DFT results

Hf₂S₃TaTe₃ (Cm), 2D slab, 1 ML by rVV10 -> formation energy -0.92 eV per atom
C₈NbTa₃Ti₄ (P-1) by HISS -> density of states within about 0.4 eV of the Fermi level 0.229 states/eV per atom
As₂In₇P₂Sb₃ (I-4m2), sulfur dopant on an antimony site (site 1 of 2), 1 in every 6 substituted by PET-OMat-S (machine-learned potential) -> substitution energy -0.63 eV
Ba₄GeI₂Te (P2/m) by HSEsol -> computed band gap 0.37 eV
Al₅NbRuTi (P4/mmm) by PET-OMAD-S (machine-learned potential) -> volume 15.1 Å³ per atom
Co₉LaMg₂ (C2/m), neutral missing cobalt atom (12-fold site), pure-element reservoirs, 36-atom supercell by PET-OMat-S (machine-learned potential) -> formation energy 0.04 eV
Zr4Rh4Sb3As (P-43m) by DFT (r2SCAN) -> hole mass (harmonic mean over directions) 0.381 m_e, shear modulus (Hill average) 67.72 GPa, Young's modulus (Hill average) 176.7 GPa, energy of mixing from ZrRhSb and ZrRhAs in the F-43m structure 16.51 meV/atom, Poisson's ratio (Hill average) 0.304, longitudinal speed of sound in a polycrystal 5.390 km/s
AlHNaP (P6₃mc), neutral interstitial copper atom, 72 atoms per supercell by DD-r²SCANH -> largest spin moment on one atom 0.023 μB
AlAs₂Ga₂N(010) slab (Cm), d_slab = 5.6 Å by vdW-DF -> electron affinity 4.39 eV
layered hexagonal MgMoN₂, copper dopant on a molybdenum site, 1 in every 8 substituted by PBEsol+DMFT -> largest lasting moment of a d shell in the paramagnet 0.219 μB, largest instantaneous moment of a d shell 1.666 μB
Ga₂In₃N₈Sc₃ (Cm), neutral missing indium atom (site 2 of 3), pure-element reservoirs, 48-atom supercell by DFT (LDA) (remark: doubtful: it includes the strain energy of another functional's geometry) -> formation energy 4.53 eV
Zn3Al2Si3N8 (Pm) by HSE12s -> density of states within about 0.4 eV of the Fermi level 0.052 states/eV per atom